First-principles data

r2SCAN+rVV10 gives MoCl5 adsorbed on a full inhibitor layer of trimethoxy(propyl)silane (bound by Si(nPr)(OMe)3 + H* → SiC5H13O2* + CH4O; 2.0 per nm²), less one molecule per cell, on amorphous TiO₂ with 4.1 OH/nm² (in-plane cell area 1.46 nm²) (remark: not checked against measurements; one patch of a glass that a learned potential made) a molecular adsorption energy (negative if bound) of -1.45 eV.
hybrid DFT (HSE06) gives Re substituting for Hf (Re_Hf) in monoclinic HfO₂ (N↑ − N↓ equivalent to 2 μB at q = +1 and 3 μB at q = 0) (remark: a lower electronic state was found; such energies were too low in their lab check) a vertical emission energy if radiative (electron capture at charge +1) of 1.08 eV and a vertical photoionization energy (electron release from charge 0) of 4.20 eV.